{"compound": "monoclinic (P21/c) HfO₂ with Al on 12.5% of cation sites and F on 6.25% of anion sites", "system": "stress-free, one quasi-random Hf28Al4O60F4 cell", "method": "r²SCAN+rVV10", "mean Bader charge on Al atoms [e]": 2.60, "mean Bader charge on Hf atoms [e]": 2.73, "mean Bader charge on O atoms [e]": -1.39, "mean Bader charge on F atoms [e]": -0.85}
{"compound": "8.33 cation% Y-doped layered hexagonal AlN (buckling suppressed, dopants filling complete columns parallel to c)", "system": "stress-free, Al44Y4N48 cell", "method": "r²SCAN+rVV10", "mean Bader charge on Al atoms [e]": 2.52, "mean Bader charge on Y atoms [e]": 1.97, "mean Bader charge on N atoms [e]": -2.47}
{"compound": "wurtzite Al0.67Sc0.33N with Y on 16.7% of the cation sites", "system": "(0001) film at +3% biaxial strain, one quasi-random Al24Sc16Y8N48 cell", "method": "r²SCAN+rVV10", "mean Bader charge on Al atoms [e]": 2.48, "mean Bader charge on Sc atoms [e]": 1.89, "mean Bader charge on Y atoms [e]": 1.98, "mean Bader charge on N atoms [e]": -2.20}
{"compound": "B1-phase AlN with In occupying 41.7% of cation sites", "system": "stress-free, one quasi-random Al28In20N48 cell", "method": "r²SCAN+rVV10", "mean Bader charge on Al atoms [e]": 2.51, "mean Bader charge on In atoms [e]": 1.70, "mean Bader charge on N atoms [e]": -2.17}
{"compound": "Al-doped m-HfO₂ (P21/c), 6.25 cat% Al, with 1.56% compensating O vacancies", "system": "clamped to the polar phase's (111) plane at 0% biaxial strain, in its own lowest orientation, one quasi-random Hf30Al2O63 cell", "method": "r²SCAN+rVV10", "remark": "the monoclinic phase is strongly distorted", "mean Bader charge on Al atoms [e]": 2.59, "mean Bader charge on Hf atoms [e]": 2.73, "mean Bader charge on O atoms [e]": -1.38}
{"compound": "wz-AlN with Hf and compensating vacancies on 18.8% and 6.25% of the cation lattice sites, respectively", "system": "stress-free, one quasi-random Al36Hf9N48 cell", "method": "r²SCAN+rVV10", "mean Bader charge on Al atoms [e]": 2.50, "mean Bader charge on Hf atoms [e]": 2.35, "mean Bader charge on N atoms [e]": -2.32}
{"compound": "antipolar orthorhombic (Pbca) ZrO2 with Al on 6.25% of the cation sites, Y on 6.25% of the cation sites and compensating vacancies on 3.12% of the O sites", "system": "stress-free, one quasi-random Zr28Al2Y2O62 cell", "method": "r²SCAN+rVV10", "mean Bader charge on Al atoms [e]": 2.60, "mean Bader charge on Zr atoms [e]": 2.68, "mean Bader charge on Y atoms [e]": 2.25, "mean Bader charge on O atoms [e]": -1.37}
{"compound": "wz-Al₀.₇₅Sc₀.₂₅N with Zr and compensating vacancies on 6.25% and 2.08% of the cation lattice sites, respectively", "system": "(0001) film at +2% biaxial strain, one quasi-random Al32Sc12Zr3N48 cell", "method": "r²SCAN+rVV10", "mean Bader charge on Al atoms [e]": 2.49, "mean Bader charge on Sc atoms [e]": 1.90, "mean Bader charge on Zr atoms [e]": 2.33, "mean Bader charge on N atoms [e]": -2.28}
{"compound": "wurtzite AlN alloyed with Ca and Si at 8.33% and 8.33% of the cation sites, respectively", "system": "(0001) film at +1% biaxial strain, one quasi-random Al40Ca4Si4N48 cell", "method": "r²SCAN+rVV10", "mean Bader charge on Al atoms [e]": 2.49, "mean Bader charge on Ca atoms [e]": 1.42, "mean Bader charge on Si atoms [e]": 3.12, "mean Bader charge on N atoms [e]": -2.46}
{"compound": "wurtzite Al₀.₇₅Sc₀.₂₅N alloyed with Ca and Si at 4.17% and 4.17% of the cation sites, respectively", "system": "stress-free, one quasi-random Al32Sc12Si2Ca2N48 cell", "method": "r²SCAN+rVV10", "mean Bader charge on Al atoms [e]": 2.49, "mean Bader charge on Si atoms [e]": 3.14, "mean Bader charge on Sc atoms [e]": 1.88, "mean Bader charge on Ca atoms [e]": 1.43, "mean Bader charge on N atoms [e]": -2.32}
{"compound": "zinc-blende-type AlN alloyed with Zn and Hf at cation fractions of 16.7% and 16.7%, respectively", "system": "stress-free, one quasi-random Al32Zn8Hf8N48 cell", "method": "r²SCAN+rVV10", "mean Bader charge on Al atoms [e]": 2.49, "mean Bader charge on Hf atoms [e]": 2.30, "mean Bader charge on Zn atoms [e]": 1.06, "mean Bader charge on N atoms [e]": -2.22}
{"compound": "layered hexagonal (held flat) AlN with Yb on 8.33% of the cation sites", "system": "stress-free, one quasi-random Al44Yb4N48 cell", "method": "r²SCAN+rVV10", "mean Bader charge on Al atoms [e]": 2.52, "mean Bader charge on Yb atoms [e]": 1.90, "mean Bader charge on N atoms [e]": -2.47}